First-principles data

An O atom (bonded to 1 In and 2 Ga; 3.51 Å from the defect) at an O vacancy holding one H (charge -1; as H on metal; the missing O was bonded to 1 In, 1 Ga and 1 Zn; nearest metals Zn at 1.5 Å, Ga at 2.0 Å, In at 2.8 Å, In at 3.2 Å and Ga at 3.3 Å) in amorphous InGaZnO4 (cooled at 270 K/ps) was studied in LAK on r2SCAN geometries (remark: such values missed their lab check; a learned potential made the glass; it may ionize in a larger cell; metals trap two of the electrons, and in HSE06 such forms are almost never as stable as charge +1), where its quadrupole coupling C_Q of ¹⁷O equals 4.84 MHz.